## InGaZnO<sub>4</sub> (amorphous, low density, 5.53 g/cm³), Ga atom (bonded to 5 O; to 4 O without the defect; 2.95 Å from the defect) at interstitial H (charge -1; as a hydroxyl; nearest metals Ga at 2.4 Å, In at 2.6 Å, In at 2.7 Å, Ga at 2.7 Å and Ga at 2.9 Å)
r²SCAN results
remark: not checked against measurements; a learned potential made the glass; metals trap two of the electrons, and in HSE06 such forms are almost never as stable as charge +1; without the cell's charged background, about 0.2 eV higher per unit of positive charge; with the core hole its sign may differ
initial-state ΔBE(Ga 1s) vs. the Ga mean in the defect-free film: -0.20 eV
Ga 1s binding energy shift in the initial-state approximation, relative to the same atom without the defect: -0.18 eV